DFT results

ScHf6TaGe16 (130) surface (#5) by DFT (r2SCAN) (remark: on the HfTaGe6 side of (130), next to Ta) -> barrier to splitting adsorbed H2 in r2SCAN 0.37 eV, transition-state energy for splitting H2 in r2SCAN -0.19 eV
CeAg2O3 (C2/m) by DFT (r2SCAN) -> calculated least direct gap 1.63 eV
NaY5W12O32 (#10) by DFT (r2SCAN) -> volume 12.7 Å³/atom
low-barium disilicate by hybrid DFT (HSE06) -> formation energy -3.05 eV/atom [observed: formation enthalpy = -609 kcal/mol (298 K)]
Mn3Co (#123) by DFT (r2SCAN) -> volume 12.9 Å³/atom
CoAlF6 (211) surface (#225) by DFT (r2SCAN) (remark: may be polar) -> surface energy 1.83 J/m2
B20 chromium monogermanide by DFT (PBEsol) -> volume 13.0 Å³/atom
monoclinic lithium metastannate (#15) by DFT (r2SCAN) -> bulk modulus 99 GPa
AgPS (#62) by hybrid DFT (HSE06) -> calculated band gap 0.89 eV
LaRu3Rh3As4 (P-6m2) by DFT (LDA) -> shear modulus 86 GPa, Young's modulus 228 GPa
rhombohedral perovskite lanthanum aluminium oxide by DFT (r2SCAN) -> mean surface energy of the equilibrium shape 1.54 J/m², share of the equilibrium shape on its main form of face 25 %, flatness of the equilibrium shape 1, elongation of the equilibrium shape 1, sphericity of the equilibrium shape 0.96, formation energy of a 5 nm particle -3.486 eV per atom
Hf3GaPbB3 (#150) by DFT (r2SCAN) -> formation energy -0.71 eV/atom
zinc monoxide (ZnO) (#65) by DFT (r2SCAN) -> shear modulus 45 GPa, Young's modulus 124 GPa [observed: ZnO (P63mc): shear modulus = 44.2 GPa, Young's modulus = 127 GPa]
PdGe2 (#64) by DFT (PBEsol) -> volume 17.1 Å³/atom
La2Pd3O9 (#197) by DFT (r2SCAN) -> bulk modulus 99 GPa
Si5C5H2 (P3m1), (11-20) surface by r2SCAN+rVV10 -> surface energy 3.00 J/m2